Calculated properties

Within VASP (PBEsol with hybrid band edges), Ta-doped WS<sub>2</sub> (10^20.46 cm⁻³) grown at 900 °C with an anion share of 0.45 is found to have a decimal logarithm of the hole number density per cubic centimetre of 19.65, a log₁₀ of the solubility C<sub>sol</sub> in cm⁻³ of 20.51 and a chemical-potential supersaturation of -0.116 eV.
CuInSe<sub>2</sub> with Li impurities at 10^15.7 cm⁻³, obtained under growth conditions of T = 640 °C, anion share 1 and Cu share 0.8 was studied in VASP (PBEsol with hybrid band edges), where its decimal logarithm of the hole number density per cubic centimetre equals 17.18, its acceptor ionization energy equals 0.0386 eV, its decimal logarithm of the compensation charge density in cm⁻³ equals 20.49 and its chemical-potential supersaturation equals -1.11 eV.
a 4H-SiC crystal grown in hydrogen (10^−1 bar, 1950 °C, anion share 0.5) with Al incorporated at 10^17.5 cm⁻³ was studied in our DFT code (r²SCAN) (remark: hydrogen from H2 or its compound with the anion, whichever gives it the lower chemical potential), where its decimal logarithm of the hole number density per cubic centimetre equals 17.09, its acceptor ionization energy equals 0.160 eV and its chemical-potential supersaturation equals -1.90 eV.
P-doped ZnTe (10^16.89 cm⁻³) grown at 1000 °C with an anion share of 0.31 was studied in VASP (PBEsol), where its decimal logarithm of the hole number density per cubic centimetre equals 18.61, its decimal logarithm of the compensation charge density in cm⁻³ equals 14.15 and its chemical-potential supersaturation equals -1.25 eV.
Within our DFT code (r²SCAN), magnesium-doped AlSb with a dopant concentration of 10^17.6 cm⁻³, annealed at 450 °C after growth at 450 °C, an anion share of 0.5 and a hydrogen partial pressure of 10^−1 bar is found to have a decimal logarithm of the hole number density per cubic centimetre of 17.53 and a chemical-potential supersaturation of -0.351 eV.
Within HSE (25% exact exchange in Si, 33% in Ge) defect energies with mass action, Si co-doped with Ga (10^19.84 cm⁻³) and As (10^19.6 cm⁻³) and grown at 1200 °C is found to have a decimal logarithm of the hole number density per cubic centimetre of 19.47, a log₁₀ of the solubility C<sub>sol</sub> in cm⁻³ of 20.17 and a chemical-potential supersaturation of -0.137 eV.
Within HSE (25% exact exchange in Si, 33% in Ge) defect energies in mass action, Ge, doped with 10^20.63 cm⁻³ Ga, grown at 700 °C is found to have a decimal logarithm of the hole number density per cubic centimetre of 20.63 and a log₁₀ of the solubility C<sub>sol</sub> in cm⁻³ of 20.56.
SiC (polytype 4H, dopant Al, dopant concentration 10^18.3/cm³, growth temp. 2200 °C, anion share 1) was studied in our DFT code (r²SCAN), where its decimal logarithm of the hole number density per cubic centimetre equals 17.67, its acceptor ionization energy equals 0.160 eV, its decimal logarithm of the compensation charge density in cm⁻³ equals 13.76 and its chemical-potential supersaturation equals -1.84 eV.
Within VASP (PBEsol with hybrid band edges), a solid solution of 10% Si in Ge grown at 900 °C and containing 10^19.2 Ga dopant atoms per cm³ is found to have a decimal logarithm of the hole number density per cubic centimetre of 19.20, a log₁₀ of the solubility C<sub>sol</sub> in cm⁻³ of 20.62 and a chemical-potential supersaturation of -0.773 eV.
ZnTe with a CdTe content of 20% and lithium doping of 10^18.9 cm⁻³, for a growth temperature of 950 °C and an anion share of 1 was studied in VASP (PBEsol), where its decimal logarithm of the hole number density per cubic centimetre equals 19.39, its acceptor ionization energy equals 0.0457 eV and its chemical-potential supersaturation equals -0.657 eV.
carbon-doped GaP with a dopant concentration of 10^17.7 cm⁻³, annealed at 500 °C after growth at 700 °C, an anion share of 0.2 and a hydrogen pressure of 10^−2 bar was studied in VASP (PBEsol with hybrid band edges), where its decimal logarithm of the hole number density per cubic centimetre equals 17.49, its acceptor ionization energy equals 0.0392 eV and its chemical-potential supersaturation equals 1.17 eV.
Within VASP (PBEsol with hybrid band edges), beryllium-doped BAs with a dopant concentration of 10^18.78 cm⁻³, annealed at 700 °C after growth at 900 °C, an anion share of 0.5 and a hydrogen partial pressure of 10^−1 bar is found to have a decimal logarithm of the hole number density per cubic centimetre of 18.78, a log₁₀ of the solubility C<sub>sol</sub> in cm⁻³ of 19.22 and a chemical-potential supersaturation of -0.208 eV.
Within VASP (PBEsol), GaAs with a GaP content of 30% and beryllium doping of 10^16.6 cm⁻³, for a growth temperature of 720 °C and an anion share of 0.4 is found to have a decimal logarithm of the hole number density per cubic centimetre of 16.59, a log₁₀ of the solubility C<sub>sol</sub> in cm⁻³ of 20.44 and a chemical-potential supersaturation of -1.12 eV.
Within VASP (PBEsol with hybrid band edges), SnSe with a SnS content of 30% and sodium doping of 10^19.83 cm⁻³, for a growth temperature of 300 °C and an anion share of 1 is found to have a decimal logarithm of the hole number density per cubic centimetre of 19.83, a decimal logarithm of the compensation charge density in cm⁻³ of 14.74, a log₁₀ of the solubility C<sub>sol</sub> in cm⁻³ of 19.51 and a chemical-potential supersaturation of 0.0884 eV.
10^18.7 cm⁻³ B-doped Si after growth at 1200 °C in 10^−2 bar of hydrogen followed by an anneal at 475 °C was studied in VASP (PBEsol with hybrid band edges), where its decimal logarithm of the hole number density per cubic centimetre equals 18.70, its log₁₀ of the solubility C<sub>sol</sub> in cm⁻³ equals 19.95 and its chemical-potential supersaturation equals -0.532 eV.
Within our DFT code (r²SCAN), (Zn, Te)-codoped GaAs (10^20.7 and 10^18.7 cm⁻³, respectively) grown at 1000 °C with anion share 0.7 under a hydrogen partial pressure of 10^−1.5 bar and post-annealed at 425 °C is found to have a decimal logarithm of the hole number density per cubic centimetre of 20.70, a decimal logarithm of the compensation charge density in cm⁻³ of 18.11, a log₁₀ of the solubility C<sub>sol</sub> in cm⁻³ of 20.84 and a chemical-potential supersaturation of -0.106 eV.
Nb-doped WSe<sub>2</sub> (10^19 cm⁻³) grown at 700 °C with an anion share of 0.7 was studied in our DFT code (r²SCAN), where its decimal logarithm of the hole number density per cubic centimetre equals 18.62, its acceptor ionization energy equals 0.0823 eV and its chemical-potential supersaturation equals -0.772 eV.
Na-doped SnSe (10^19.6 cm⁻³) grown at 550 °C with an anion share of 1 was studied in our DFT code (r²SCAN), where its decimal logarithm of the hole number density per cubic centimetre equals 20.16, its decimal logarithm of the compensation charge density in cm⁻³ equals 14.64 and its chemical-potential supersaturation equals -0.235 eV.
zinc-doped GaAs with a dopant concentration of 10^18.5 cm⁻³, annealed at 400 °C after growth at 520 °C, an anion share of 0.6 and a hydrogen partial pressure of 10^−1 bar was studied in VASP (PBEsol with hybrid band edges), where its decimal logarithm of the hole number density per cubic centimetre equals 18.50, its decimal logarithm of the compensation charge density in cm⁻³ equals 13.76 and its chemical-potential supersaturation equals -0.289 eV.
Within VASP (PBEsol with hybrid band edges), GaS, doped with 10^17.68 cm⁻³ Cd, grown at 900 °C with anion share 0.77 is found to have a decimal logarithm of the hole number density per cubic centimetre of 9.087, a decimal logarithm of the compensation charge density in cm⁻³ of 17.64, a log₁₀ of the solubility C<sub>sol</sub> in cm⁻³ of 17.92 and a chemical-potential supersaturation of -0.0897 eV.
Within HSE (25% exact exchange, 33% in cubic BN) defect energies in mass action, B-doped diamond (C) with a dopant concentration of 10^20.35 cm⁻³, annealed at 700 °C after growth at 1700 °C and a hydrogen pressure of 10^−1 bar (remark: hydrogen from H2 or its compound with the anion, whichever gives it the lower chemical potential) is found to have a decimal logarithm of the hole number density per cubic centimetre of 19.70, a log₁₀ of the solubility C<sub>sol</sub> in cm⁻³ of 19.82 and a chemical-potential supersaturation of 0.476 eV.
Zn-doped CuI (10^15 cm⁻³) grown at 350 °C with an anion share of 0.8 was studied in VASP (PBEsol with hybrid band edges), where its decimal logarithm of the hole number density per cubic centimetre equals 19.21 and its acceptor ionization energy equals 0.150 eV.
4H-SiC:Al,Ge ([Al] = 10^20.4 cm⁻³, [Ge] = 10^20.5 cm⁻³, growth temperature 1750 °C, anion share 0.8) was studied in VASP (PBEsol with hybrid band edges), where its decimal logarithm of the hole number density per cubic centimetre equals 17.67, its log₁₀ of the solubility C<sub>sol</sub> in cm⁻³ equals 19.69 and its chemical-potential supersaturation equals 0.448 eV.
Within VASP (PBEsol with hybrid band edges), GaAs with 50% GaSb, doped with 10^16.4 cm⁻³ Cd, grown at 550 °C with anion share 0.3 is found to have a decimal logarithm of the hole number density per cubic centimetre of 16.50, a log₁₀ of the solubility C<sub>sol</sub> in cm⁻³ of 18.44 and a chemical-potential supersaturation of -0.602 eV.